formula	symmetry	functional	result
Cs3Cu2Zn2Te7	C2/m	r2SCAN+rVV10	volume 32.9 Å³ per atom
TlGeBrCl2	Cm, No. 8	r2SCAN+rVV10	lowest optical vibration 25 cm⁻¹; highest vibration at Γ, with the longitudinal shift 287 cm⁻¹